First-principles data

| Formula | Space group | System | Theory | Result |
|---|---|---|---|---|
| In4Ga2AlAs7 | #5 | - | HSE | volume per atom 25.9 Å^3/atom |
| PbSe3 | P21/m | - | vdW-DF2 | ΔHf -0.24 eV/atom |
| CdMnSSe | #25 | ferromagnetic order | SCAN+rVV10 | largest atomic spin magnetic moment 4.430 Bohr magnetons |
| TiBr2Cl | Ama2 | - | r²SCAN+rVV10 | net spin moment 0.00 μB/atom |